First-principles data

strontium copper bismuth antimonide Sr2Cu2BiSb (space group P-4m2, #115), in the Ca2Cu2BiSb lattice | PBEsol | elastic constant C33 167.6 GPa | elastic constant C44 26.74 GPa | Poisson's ratio (Hill average) 0.298 | longitudinal speed of sound in a polycrystal 4.168 km/s | transverse speed of sound in a polycrystal 2.236 km/s | elastic Debye temperature 261.7 K
lithium hafnium fluoride Li2HfF6 (space group P312, #149) | r2SCAN | energy of formation -3.71 eV/atom
L12 TiPd3 (space group Pm-3m, #221), +2.4% biaxial strain in (111), no Poisson relaxation | r2SCAN (remark: without LO-TO splitting) | top optical phonon 197 cm-1
MnFe5Tl4 (space group P4/mmm), on the lattice of MnFe5Al4 | HSE06 | theoretical band gap 0.00 eV
Mn3Pb3Se5Te (space group P3m1, #156) | MS0 | net moment 1.25 μB/atom
intermetallic MnFe6Ni (space group Pmm2, #25) | r2SCAN | density of states within about 0.2 eV of the Fermi level 0.658 states/eV per atom | spin polarisation near the Fermi level -57.56 % | largest spin moment on one atom 3.385 μB
ordered NbSn1.5Ge0.5 (space group Fdd2, #43) | PBEsol | volume 20.9 Å³/atom
In3Al2P3Sb2 (space group Imm2, #44), uniaxial strain ∥ [100]: +1% | evGW0@r2SCAN | theoretical smallest direct gap 1.189 eV